Simulation summary

[r²SCAN] TiNi₂Al₃ (space group P4/mmm, No. 123): average volume per atom = 13.2 Å3/atom
[r2SCAN+U+rVV10] TlAgMnI₄ (space group I4̄, No. 82): density-of-states mass of conduction electrons = 0.94 m_0, effective density of states for electrons at T = 300 K = 2.3e+19 per cm³, separation between the lowest conduction band and the next one of the same spin = 0.12 eV, hole effective mass = 4.5 m_0, effective hole mass for density of states calculations = 5.1 m_0, effective DOS Nv (T = 300 K) = 2.9e+20 per cm³
[r2SCAN+U] CaNiSiO₄·H₂O (space group Cc, No. 9): magnetic moment per atom = 0.20 Bohr magnetons per atom
[r2SCAN+U] Ca₂CrNb₂O₈ (space group P1̄, No. 2): shear modulus μ = 39.5 GPa, Young's modulus = 104 GPa, lateral contraction ratio ν = 0.32, calculated density = 4.51 g/cm^3, inverse volume compressibility = 82.6 GPa, universal anisotropy index A^U = 2.4
[r²SCAN] LiRa₄Sb₃O₁₂ (space group Im3̄m, No. 229): average QTAIM charge of Li = 0.93 e, average QTAIM charge of Ra = 1.63 e, average QTAIM charge of Sb = 2.95 e, average QTAIM charge of O = -1.36 e
[r2SCAN+rVV10] Cs6CdCl8 (space group Fm-3m): density-of-states mass of conduction electrons = 0.55 m_0, effective density of states for electrons at T = 300 K = 1e+19 per cm³, energy distance from the lowest conduction band to the next = 1.53 eV, hole effective mass = 38 m_0, effective hole mass for density of states calculations = 29 m_0, effective DOS Nv (T = 300 K) = 3.8e+21 per cm³
[r²SCAN] Cu₂InVSe₄ (space group Ama2, No. 40): linear pressure coefficient of Eg = -47.6 meV/GPa, calculated dE_g/d ln V = 0.85 eV, calculated aV (lowest direct gap) = 1.47 eV, inverse volume compressibility = 17.9 GPa
[r²SCAN] MgRhBi (space group F4̄3m, No. 216): real part of the relative permittivity at 633 nm = -2.7, imaginary relative permittivity (2nk) at 633 nm = 10
[HSE06] Y₂Rh₃CuGe₄ (space group P4̄m2, No. 115): calculated band gap = 0.00 eV
[r²SCAN] HfVPt₆ (space group P4/mmm, No. 123) (remark: metallic, and in good metals electrons carry most of the heat): B/G = 2.26, speed of sound (longitudinal) = 4.59 km s⁻¹, transverse wave speed cT = 2.42 km s⁻¹, average sound speed v_avg = 2.71 km s⁻¹, Debye characteristic temperature = 323 K, minimum phonon thermal conductivity = 0.84 W/(m·K)
[r²SCAN] HfAl2Ge (space group I4/mmm): heat of formation = -0.38 eV atom⁻¹
[HSE06] C9H11IO3 (space group P-1): calculated band gap = 5.05 eV
[r²SCAN] Ba2Ag2In3 (space group C2/m): Ba 5d partial density of states at the Fermi level per eV per Ba atom = 0.70, Ag 4d partial density of states at the Fermi level per eV per Ag atom = 0.059, In 5s partial density of states at the Fermi level per eV per In atom = 0.066, In 5p partial density of states at the Fermi level per eV per In atom = 0.49
[r2SCAN+rVV10] Na₂TlBiI₆ (space group R3, No. 146): average QTAIM charge of Na = 0.87 e, average QTAIM charge of Tl = 0.60 e, average QTAIM charge of Bi = 1.22 e, average QTAIM charge of I = -0.59 e
[r²SCAN] Ba2Ag3InGe4 (space group P-4m2): magnitude of the In quadrupole coupling constant = 90.2 MHz, highest NQR transition frequency for In = 15.0 MHz
[r²SCAN] Ti₂Rh₅Ir (space group Pbam, No. 55): reflectivity (450 nm) = 71 %, reflectivity (550 nm) = 65 %, reflectivity (633 nm) = 65 %, reflectivity (650 nm) = 65 %